DFT results

SevenNet-0 (machine-learned potential) gives AlB2-type titanium diboride in #191 (shear strain of +1.12% between the [1-100] and [11-20] directions) a strain-induced change in total energy of 0.432 meV atom⁻¹ and a τ of 1.442 GPa. r2SCAN-L predicts that Hg2Be2SeTe3 in #156 ((10-10) in-plane biaxial strain of +2.4%, no out-of-plane cell relaxation) has a strain-induced change in total energy of 10.83 meV atom⁻¹ and an average in-plane stress (σxx + σyy)/2 (tensile > 0) of 2.546 GPa.